Crystal	Case	Functional	Remark	Absolute IR intensity A per cell (E-field perpendicular to the surface) [km/mol]
a-SiO2 surface at a coverage of 4.1 OH/nm²	band of the O-H stretch of hydrogen-bonded OH bonded to Si (the higher in wavenumber of 2 such; one mode per cell) at the reacting site after the step O-H* + O-Ru(C5H5)* → (O)2Ru* + CpH (earlier: RuCp2 binds at O-H and loses Cp as CpH), 1.5 nm² per periodic cell	rev-vdW-DF2	not checked against measurements; one small patch, and a learned potential made the glass; the product may have lower forms	2.0
H-terminated Si(110) (apart from the reaction site)	band of the Si-H stretch of SiH3 bonded to Si (2 modes per cell) at the reacting site after the step Si2H6(g) → Si2H5* + H* (at two bonded surface atoms (bare Si and bare Ge)), 1.3 nm² per periodic cell	DFT-PBEsol	not checked against measurements; the product may have lower forms	60
saturated AlN(10-10) with one Al–OH bond per topmost Al and one N–H bond per topmost N	band of the rock of CH3 bonded to Si (mixed with the bend of OH bonded to Al; the higher in wavenumber of 2 such; 4 modes per cell) at the reacting site after the step O-H* + SiMe3(NMe2) → O-SiMe3* + HNMe2, 0.9 nm² per periodic cell	r2SCAN+rVV10	not checked against measurements; the product may have lower forms	37